Calculated properties

Task: estimate the BEEF-vdW result for Cu substituting for Pt (next to 1 Ge, 6 Pt and 3 Si) in Pt10GeSi4 [C2/m] (5% Cu).
Answer: density of states within about 0.4 eV of the Fermi level 0.285 states/eV per atom

Q: What does r²SCAN+rVV10+SOC give for CuAu-type NbIr?
A: The density of states within about 0.4 eV of the Fermi level is 0.813 states/eV per atom.

Q: What does PBEsol give for ScCuGa2 [P4/mmm]?
A: The density of states within about 0.4 eV of the Fermi level is 0.492 states/eV per atom.

Task: estimate the r2SCAN result for a neutral O vacancy in La2Y2O [P4/mmm] (30-atom cell).
Answer: density of states within about 0.4 eV of the Fermi level 0.997 states/eV per atom

Task: estimate the PBEsol result for TiNb5Ge2 [Amm2].
Answer: density of states within about 0.4 eV of the Fermi level 0.756 states/eV per atom, highest zone-centre vibration of the computed cell 265.6 cm⁻¹ and energy of mixing from Ti3Ge and Nb3Ge in the Cmcm structure 23.03 meV/atom

Q: What does PBEsol give for the neutral fluorine vacancy (next to 1 Al and 1 Co) in CoAl2F9 [P-3m1] (supercell size: 36 atoms)?
A: The density of states within about 0.4 eV of the Fermi level is 0.316 states/eV per atom, the spin polarisation near the Fermi level is -99.98 %, the net spin moment of the cell is 11 μB and the largest spin moment on one atom is 3.008 μB.

Q: What does WC give for Zr2Co3Si5 [C2/c]?
A: The density of states within about 0.4 eV of the Fermi level is 0.366 states/eV per atom, the spin polarisation near the Fermi level is -0.99 % and the largest spin moment on one atom is 0.172 μB.

Q: What does HSE06 give for KRuO3 [R-3]?
A: The density of states within about 0.4 eV of the Fermi level is 0.282 states/eV per atom.